DFT results

When CaLa4Ir2 (space group Ima2) is calculated with r²SCAN, the average volume of calcium atoms by Bader partitioning is 22.8 Å³, the average volume of lanthanum atoms by Bader partitioning is 33.6 Å³ and the average volume of iridium atoms by Bader partitioning is 37.0 Å³.

When orthorhombic K₂Na₃TlO₄ (space group No. 58) is calculated with r²SCAN, the average volume of potassium atoms by Bader partitioning is 20.6 Å³, the average volume of sodium atoms by Bader partitioning is 8.8 Å³, the average volume of thallium atoms by Bader partitioning is 21.4 Å³ and the average volume of oxygen atoms by Bader partitioning is 20.0 Å³.

When monoclinic AgV₃O₈ (space group No. 12) is calculated with r²SCAN, the average volume of silver atoms by Bader partitioning is 19.6 Å³, the average volume of vanadium atoms by Bader partitioning is 7.3 Å³ and the average volume of oxygen atoms by Bader partitioning is 15.3 Å³.

We ran r²SCAN on Sc14HfZr (space group Amm2) and found that its average volume of scandium atoms by Bader partitioning is 20.8 Å³, its average volume of hafnium atoms by Bader partitioning is 48.0 Å³ and its average volume of zirconium atoms by Bader partitioning is 42.5 Å³.

When monoclinic Sr₂BiPoO₆ (space group No. 14) is calculated with r²SCAN, the average volume of strontium atoms by Bader partitioning is 17.1 Å³, the average volume of bismuth atoms by Bader partitioning is 16.0 Å³, the average volume of polonium atoms by Bader partitioning is 14.7 Å³ and the average volume of oxygen atoms by Bader partitioning is 15.3 Å³.

We ran r²SCAN on monoclinic BaNi₂Ga₂ (space group No. 14) and found that its average volume of barium atoms by Bader partitioning is 26.4 Å³, its average volume of nickel atoms by Bader partitioning is 17.2 Å³ and its average volume of gallium atoms by Bader partitioning is 19.7 Å³.

We ran r²SCAN on CeVO4F (space group C2/m) and found that its average volume of cerium atoms by Bader partitioning is 14.9 Å³, its average volume of vanadium atoms by Bader partitioning is 7.7 Å³, its average volume of oxygen atoms by Bader partitioning is 16.2 Å³ and its average volume of fluorine atoms by Bader partitioning is 15.6 Å³.

We ran r2SCAN+rVV10 on tetragonal Y₄Bi₃Te (space group No. 139) and found that its average volume of yttrium atoms by Bader partitioning is 17.4 Å³, its average volume of bismuth atoms by Bader partitioning is 44.4 Å³ and its average volume of tellurium atoms by Bader partitioning is 42.0 Å³.

We ran r²SCAN on orthorhombic IrPtZn₆ (space group No. 69) and found that its average volume of iridium atoms by Bader partitioning is 19.1 Å³, its average volume of platinum atoms by Bader partitioning is 19.1 Å³ and its average volume of zinc atoms by Bader partitioning is 12.3 Å³.

When hexagonal BaZnGe (space group No. 187) is calculated with r²SCAN, the average volume of barium atoms by Bader partitioning is 28.9 Å³, the average volume of zinc atoms by Bader partitioning is 21.7 Å³ and the average volume of germanium atoms by Bader partitioning is 31.8 Å³.

When tetragonal Hf₉In₂Ga (space group No. 123) is calculated with r²SCAN, the average volume of hafnium atoms by Bader partitioning is 19.6 Å³, the average volume of indium atoms by Bader partitioning is 26.0 Å³ and the average volume of gallium atoms by Bader partitioning is 23.0 Å³.

When xilingolite (Pb₃Bi₂S₆) is calculated with r2SCAN+rVV10, the average volume of lead atoms by Bader partitioning is 24.7 Å³, the average volume of bismuth atoms by Bader partitioning is 22.2 Å³ and the average volume of sulfur atoms by Bader partitioning is 28.3 Å³.